Crystal, Functional, Distance to the nearest Al atom (at the easiest hop's saddle) [Å], Height above the clean surface's outermost atom (at the easiest hop's saddle) [Å], Bader charge (at the easiest hop's saddle) [e], Magnitude of its Hirshfeld spin moment (at the easiest hop's saddle) [μB]
single chromium atom on the (110) face of aluminum, r2SCAN+rVV10, 2.53, 1.11, -0.07, 4.12